Calculated properties

[r2SCAN meta-GGA] Si(100)-(2×1), with one H on each dimer atom, then modified (H replaced by Cl: 5.1 per nm²), recoil ejection of SiCl from the surface, kick along the outward normal to the group SiCl as a whole, which has 3 Si-Si bonds to the surface and whose Si lies 1.93 Å below the highest atom, 1.18 nm² cell at 0 K: mean length of its Si-Si bonds to the surface (before the kick) = 2.38 Å, Si-Cl bond length within the group (before the kick) = 2.06 Å, total Bader charge of the group (before the kick) = -0.08 e